monoclinic KBeH₃ (P2₁/c, No. 14) / r²SCAN shifted to the HSE06 gap / photon energy hν at the 1 per micron onset of direct absorption 5.84 eV / computed absorption onset energy minus bandgap 0.52 eV / photon energy hν at the 10 per micron onset of direct absorption 6.48 eV / 589 nm absorption coefficient due to k-conserving transitions 0.00 per μm / η_max of an ideal 0.5 μm thick solar cell (direct transitions only) 0.0 %
triclinic CuNbO₃F (P1̄, No. 2) / r²SCAN shifted to the HSE06 gap / photon energy hν at the 1 per micron onset of direct absorption 4.20 eV / computed absorption onset energy minus bandgap 0.18 eV / photon energy hν at the 10 per micron onset of direct absorption 4.30 eV / 589 nm absorption coefficient due to k-conserving transitions 0.00 per μm / η_max of an ideal 0.5 μm thick solar cell (direct transitions only) 0.0 %
triclinic C₁₆H₁₀N₄O₂ (P1̄, No. 2) / r²SCAN+rVV10 shifted to the HSE06 gap / photon energy hν at the 1 per micron onset of direct absorption 3.99 eV / computed absorption onset energy minus bandgap 0.04 eV / photon energy hν at the 10 per micron onset of direct absorption 4.09 eV / 589 nm absorption coefficient due to k-conserving transitions 0.00 per μm / η_max of an ideal 0.5 μm thick solar cell (direct transitions only) 0.0 %
trigonal FeRhF₆ (P3̄1c, No. 163) / r²SCAN+U shifted to the HSE06 gap / photon energy hν at the 1 per micron onset of direct absorption 3.27 eV / computed absorption onset energy minus bandgap 0.09 eV / photon energy hν at the 10 per micron onset of direct absorption 3.47 eV / 589 nm absorption coefficient due to k-conserving transitions 0.00 per μm / η_max of an ideal 0.5 μm thick solar cell (direct transitions only) 2.3 %